r2SCAN+rVV10 shifted to the HSE06 gap run on thallium holmium sulfide (TlHoS₂) (space group R3̄m) (remark: 4f levels left out) finished: computed onset above band gap = 1.27 eV, onset of direct absorption at 10 per μm = 3.68 eV, direct absorption at 589 nm = 0.00 per μm, efficiency of an ideal solar cell 0.5 μm thick by direct absorption = 1.4 %
r2SCAN+rVV10 shifted to the HSE06 gap run on Ca₅Po₄Se (space group Immm) finished: computed onset above band gap = 1.04 eV, onset of direct absorption at 10 per μm = 3.27 eV, direct absorption at 589 nm = 0.00 per μm, efficiency of an ideal solar cell 0.5 μm thick by direct absorption = 3.7 %
r2SCAN+rVV10 shifted to the HSE06 gap run on lead lutetium selenide (PbLu₂Se₄) (space group Pnma) finished: computed onset above band gap = 0.58 eV, onset of direct absorption at 10 per μm = 3.24 eV, direct absorption at 589 nm = 0.00 per μm, efficiency of an ideal solar cell 0.5 μm thick by direct absorption = 4.7 %
r2SCAN+rVV10 shifted to the HSE06 gap run on magnesium indium aluminum telluride (MgInAlTe₄) (space group I4̄) finished: computed onset above band gap = 0.23 eV, onset of direct absorption at 10 per μm = 2.75 eV, direct absorption at 589 nm = 0.00 per μm, efficiency of an ideal solar cell 0.5 μm thick by direct absorption = 12.6 %